Y2MgHf in P4/mmm by r2SCAN → absorption of a small sphere in water (400 to 700 nm) 20 μm²/μm³, absorption of a small sphere in water (700 to 1350 nm) 5.8 μm²/μm³
La3Ir4Ga2 in C2/m, monoclinic by r2SCAN → mean Bader basin volume (La) 21.6 Å³, mean Bader basin volume (Ir) 24.2 Å³, mean Bader basin volume (Ga) 15.9 Å³